compound & case & method & remark & result \\
\hline
low-density non-crystalline InGaZnO$_4$ (mass density 4.75 g/cm³) & In atom (bonded to 5 O at 2.06 to 2.37 Å), melt-quench model no. 6, without defects & HSE06 on r2SCAN geometries & such values missed their lab check, which had only other elements; a learned potential made the glass & ¹¹⁵In C_Q -182 MHz \\
amorphous indium gallium oxide with an atomic In:Ga ratio of 1:2 & In atom (neighbours O at 2.10, 2.14, 2.16, 2.18, 2.19 and 2.27 Å; nearest metal Ga at 3.10 Å; 3.06 Å from the defect) at interstitial H (charge +1; as a hydroxyl; nearest metals Ga at 2.4 Å, Ga at 2.5 Å, In at 2.6 Å, In at 2.9 Å and In at 3.1 Å) & LAK on r2SCAN geometries & such values missed their lab check, which had only other elements; a learned potential made the glass; the sign means little, as η is near 1 & ¹¹⁵In C_Q -143 MHz; electric field gradient asymmetry parameter 0.97 \\
amorphous In-Ga-Zn-O (In:Ga:Zn = 3:1:1) & In atom (bonded to 6 O; 3.89 Å from the defect) at an O vacancy holding one H (charge -1; as H on metal; the missing O was bonded to 3 In and 1 Ga; nearest metals Ga at 1.4 Å, In at 2.0 Å, In at 2.5 Å, In at 3.6 Å and Ga at 3.9 Å) & LAK on r2SCAN geometries & such values missed their lab check, which had only other elements; a learned potential made the glass; metals trap two of the electrons, and in HSE06 such forms are almost never as stable as charge +1 & ¹¹⁵In C_Q 161 MHz \\
amorphous In-Ga-Zn-O (In:Ga:Zn = 1:1:2) & In atom (bonded to 5 O at 2.05 to 2.28 Å), melt-quench model no. 5, without defects & r²SCAN & such values missed their lab check, which had only other elements; a learned potential made the glass & ¹¹⁵In C_Q 305 MHz; electric field gradient asymmetry parameter 0.15 \\
amorphous In-Ga-Zn-O (In:Ga:Zn = 4:2:3) & In atom (bonded to 6 O; 3.96 Å from the defect) at an O vacancy holding one H (charge -1; as H on metal; the missing O was bonded to 3 In and 1 Zn; nearest metals In at 1.9 Å, In at 2.2 Å, In at 2.2 Å, In at 2.4 Å and Zn at 2.9 Å) & LAK on r2SCAN geometries & such values missed their lab check, which had only other elements; a learned potential made the glass; it may ionize in a larger cell; metals trap two of the electrons, and in HSE06 such forms are almost never as stable as charge +1 & ¹¹⁵In C_Q 220 MHz \\
amorphous In-Ga-Zn-O (In:Ga:Zn = 3:1:2) & In atom (bonded to 6 O; 3.42 Å from the defect) at interstitial H (charge -1; as H on metal; nearest metals Ga at 1.6 Å, In at 2.2 Å, Zn at 3.2 Å, Zn at 3.3 Å and Zn at 3.3 Å) & HSE06 on r2SCAN geometries & such values missed their lab check, which had only other elements; a learned potential made the glass; usually not the lowest form at this charge & ¹¹⁵In C_Q -192 MHz \\
amorphous In-Ga-Zn-O (In:Ga:Zn = 5:1:3) & In atom (neighbours O at 2.09, 2.10, 2.13 and 2.25 Å; H at 1.87 Å; nearest metal Ga at 2.99 Å; 1.87 Å from the defect) at an O vacancy holding two H (charge +2; as one H on metal and a hydroxyl; the missing O was bonded to 3 In and 1 Zn; nearest metals In at 2.1 Å, In at 2.1 Å, In at 2.6 Å, Zn at 2.7 Å and In at 3.6 Å) & r²SCAN & such values missed their lab check, which had only other elements; a learned potential made the glass; includes a lasting rearrangement of the glass & ¹¹⁵In C_Q -162 MHz; electric field gradient asymmetry parameter 0.52 \\
In$_2$O$_3$ with an amorphous structure & In atom (bonded to 6 O; 3.97 Å from the defect) at an O vacancy holding two H (charge 0; as two H on metals; the missing O was bonded to 4 In; nearest metals In at 2.0 Å, In at 2.2 Å, In at 2.3 Å, In at 2.6 Å and In at 3.7 Å) & LAK on r2SCAN geometries & such values missed their lab check, which had only other elements; a learned potential made the glass & ¹¹⁵In C_Q -115 MHz \\
amorphous indium zinc oxide with an atomic In:Zn ratio of 1:1 & In atom (bonded to 5 O; 2.98 Å from the defect) at interstitial H (charge -1; as a hydroxyl; nearest metals Zn at 2.0 Å, In at 2.4 Å, In at 2.7 Å, In at 2.7 Å and In at 3.0 Å) & HSE06 on r2SCAN geometries & such values missed their lab check, which had only other elements; a learned potential made the glass; metals trap two of the electrons, and in HSE06 such forms are almost never as stable as charge +1 & ¹¹⁵In C_Q 174 MHz \\
amorphous In-Ga-Zn-O (In:Ga:Zn = 1:1:4) & In atom (bonded to 5 O; 3.99 Å from the defect) at an O vacancy (charge 0; the missing O was bonded to 4 Zn; nearest metals Zn at 1.7 Å, Zn at 1.9 Å, Zn at 1.9 Å, Zn at 3.0 Å and In at 3.4 Å) & LAK on r2SCAN geometries & such values missed their lab check, which had only other elements; a learned potential made the glass & ¹¹⁵In C_Q -180 MHz \\
amorphous indium gallium oxide with an atomic In:Ga ratio of 1:1 & In atom (bonded to 5 O; 3.47 Å from the defect) at an O vacancy (charge 0; the missing O was bonded to 3 Ga; nearest metals Ga at 1.5 Å, Ga at 1.7 Å, Ga at 2.5 Å, In at 3.0 Å and Ga at 3.3 Å) & LAK on r2SCAN geometries & such values missed their lab check, which had only other elements; a learned potential made the glass & ¹¹⁵In C_Q -200 MHz \\
amorphous In-Ga-Zn oxide (In:Ga:Zn = 5:1:6) & In atom (bonded to 6 O at 2.18 to 2.24 Å), defect-free, quenched sample 2 & r2SCAN with semicore states & such values missed their lab check, which had only other elements; a learned potential made the glass & ¹¹⁵In C_Q 136 MHz \\